Calculated properties

a-InGaZnO4 at a low density of 4.75 g/cm³, Zn atom (neighbours O at 1.85 and 1.96 Å; H at 1.55 Å; nearest metal In at 3.24 Å; 1.55 Å from the defect) at interstitial H (charge -1; as H on metal; nearest metals Zn at 1.6 Å, In at 2.5 Å, Zn at 2.7 Å, Zn at 3.0 Å and In at 3.1 Å) by r2SCAN (remark: such values missed their lab check; a learned potential made the glass; usually not the lowest form at this charge; includes a lasting rearrangement of the glass) => electric quadrupole interaction constant C_Q(⁶⁷Zn) 53.4 MHz, quadrupolar asymmetry parameter ηQ 0.64
single Ge-for-Ta substitution 4.0 Å under the terminating Al plane of Al3Ta(110), relaxed Ge position: off-site by BEEF-vdW on rescaled rev-vdW-DF2 geometries (remark: the same calculation in rev-vdW-DF2 missed its lab check on pure metals) => formation energy of substitutional Ge on the Ta site (referenced to the elemental solids) 2.41 eV
CrB-type YSi (Cmcm), relaxed using the r2SCAN functional, c the shortest axis and b the longest by HSE06 => ρλ along the a axis at constant λ 56.6 ×10⁻¹⁶ Ω m², b-axis ρ₀λ figure of merit in the constant-mean-free-path approximation 33.9 ×10⁻¹⁶ Ω m², resistivity–mean free path product for transport along c, constant-λ approximation 8.19 ×10⁻¹⁶ Ω m², ρ·λ (constant-MFP model, with ρ taken as 3/Tr σ) 17.7 ×10⁻¹⁶ Ω m²
amorphous InGaO_x (In/Ga = 1/5), Ga atom (neighbours O at 1.86, 1.87, 1.87 and 1.88 Å; nearest metal Ga at 3.04 Å; 2.17 Å from the defect) at an O vacancy holding one H (charge 0; as H on metal; the missing O was bonded to 3 Ga; nearest metals Ga at 1.7 Å, Ga at 1.9 Å, Ga at 2.2 Å, In at 3.1 Å and Ga at 3.4 Å) by LAK on r2SCAN geometries (remark: a learned potential made the glass; this form is never the stable one in HSE06) => spin-up minus spin-down s-electron count in the atomic PAW sphere 0.001 electrons, α minus β p-electron population in the atom's PAW sphere -0.002 electrons, l = 2 spin population in the atom's PAW augmentation sphere -0.001 electrons
slab model of the monoclinic HfO2 (001) surface (P21/c, free-standing, 4 cation layers), surface oxygen replaced by fluorine (2 F per O), 2 O exchanged per side per 26 Å² by HSE06 on r2SCAN+rVV10 geometries (remark: not checked against measurements; the k-mesh can miss a band edge) => ionisation potential averaged over the two faces 10.56 eV, electron affinity referenced to the mean vacuum level of the two surfaces 4.58 eV, calculated Eg (counting any surface states) 5.98 eV
TiN (Fm-3m), freestanding 2.99-nm-thick (110)-oriented thin film, thickness of 20 atomic planes by RPBE on rescaled r2SCAN geometries => N(EF) 0.451 states/(eV atom)
amorphous InZnO_x (In/Zn = 1/5), Zn atom (bonded to 4 O at 1.93 to 2.00 Å) (the lower in coupling of 2 such), quenched, defect-free, sample ID 2 by LAK on r2SCAN geometries (remark: such values missed their lab check; a learned potential made the glass) => electric quadrupole interaction constant C_Q(⁶⁷Zn) -8.3 MHz
aqueous cleavage of the Al-O bond of Al(OH)2(H2O)-OSi(OH)3 (a cluster model of a silicate of Al) by NH2OH (by its O), 3 additional explicit water molecules, 1 M etchant, pathway in which the metal first binds the incoming group by LC-ωPBE-D3(BJ)/SMD//B3LYP-D4 (remark: this method missed its lab check; includes the metal's uptake of water; the metal may hold too few waters; forms with a further bridge, which can be much lower, were left out) => G(reactant complex) − G(separated reactants) at 25 °C -28.9 kJ/mol, ΔG of TS1 for Al-O bond formation at 25 °C with respect to the separate reactants 13.1 kJ/mol, Gibbs energy change at 25 °C from the separated reactants to the first intermediate (bond uncleaved, metal bearing a new group other than water) -24.8 kJ/mol, ΔG(TS2, 2 H transfers) vs. separated reactants at 25 °C 25.8 kJ/mol, ΔG of the second intermediate vs. separated reactants (bond intact, new ligand other than H2O on the metal, 25 °C) 4.5 kJ/mol, Gibbs free energy of TS3 (Al-O bond cleavage) relative to the separated reactants at 25 °C 12.1 kJ/mol
alpha-quartz SiO2 (P3221), Hg on Si's site, net spin 0 μB at charge 0 and 1 μB at charge -1, in a metastable form at charge 0 by r2SCAN (remark: this method missed its lab check) => (0/-1) level relative to the valence band maximum 1.59 eV, (0/-1) level's depth below the conduction band minimum 5.02 eV
gas-phase dissociation Mo(cod)(CO) → Mo(cod) + CO, cod: 1,5-cyclooctadiene by B2GP-PLYP-D3(BJ)//ωB97X-D3(BJ) (remark: not checked against measurements) => bond dissociation energy (BDE) at 0 K 1.81 eV
amorphous In-Ga-Zn oxide (In:Ga:Zn = 3:1:1), O atom (neighbours Zn at 1.96 Å (which has 4 O), Zn at 1.98 Å (5 O), Zn at 2.11 Å (4 O), In at 2.14 Å (5 O); 2.5 Å from the defect) at interstitial H (charge -1; as H on metal; nearest metals Ga at 1.7 Å, In at 1.8 Å, Zn at 2.7 Å, In at 3.2 Å and In at 3.3 Å) by r2SCAN ΔSCF (remark: not checked against measurements; a learned potential made the glass; usually not the lowest form at this charge; without the cell's charged background, about 0.2 eV higher per unit of positive charge) => O 1s chemical shift in binding energy, referenced to the average of all O sites in the defect-free film -0.62 eV
W(110), with half a layer of O in threefold hollows (2×1), band of the antisymmetric W-O stretch of O bonded to three W (the higher in wavenumber of 2 such; 8 modes per cell), A_cell = 1.1 nm² by r2SCAN+rVV10 => average length of the stretching bonds 2.056 Å, Cartesian IFC between the bonded atoms in the bond direction 8.1 eV/Å²
IrO2 (P42/mnm), bound F–vacancy pair, with the vacancy on the O site, by PBEsol on rescaled r2SCAN geometries (remark: not checked against measurements) => log₁₀(N_vac/N_host) for a trapped F fraction of 0.5 at T = 100 °C -64.7, log₁₀(N_vac/N_host) for a trapped F fraction of 0.5 at T = 400 °C -35.9, log₁₀(N_vac/N_host) for a trapped F fraction of 0.5 at T = 800 °C -22.5
reaction of adsorbed Si2H6 with adsorbed Cl to form adsorbed SiH3SiH2 and HCl on the Si-terminated (210) surface of TiSi (lattice constants b < c < a) by harmonic transition-state theory on optB88-vdW//rev-vdW-DF2 (remark: the same calculation in rev-vdW-DF2 missed its lab check on barriers; the barrier may be too low, as DFT didn't follow the whole path; the barrier may be far too high, as the path may not begin at the reactant's lowest pose) => log10 of the reverse rate constant in s⁻¹ at 300 °C, per site at unit coverages 3.9
gas-phase reaction Sb(OMe)3 → SbH(OMe)2 + HCHO by r2SCAN-D4//PBE0-D3(BJ) (remark: not checked against measurements) => single-step barrier height in enthalpy at 298 K 172.9 kJ/mol
gaseous ZrCpMe2, name: (cyclopentadienyl)dimethylzirconium by PBE0-D3(BJ)//ωB97X-D3(BJ) (remark: not checked against measurements) => vertical IP 6.14 eV, adiabatic ionization energy (AIE) 5.86 eV, electron affinity at the fixed neutral geometry 0.13 eV